Q: What does HSE06 hybrid DFT give for the (110) surface of RhPtPd2Ga2 (Pmc21) (10.8 Å film)?
A: The E_vac − EF is 4.66 eV.

Task: estimate the r2SCAN+SOC result for a (10-10)-oriented surface of In3PtIr2Mg3 (P-62m) (film thickness 19.7 Å).
Answer: E_vac − EF 4.14 eV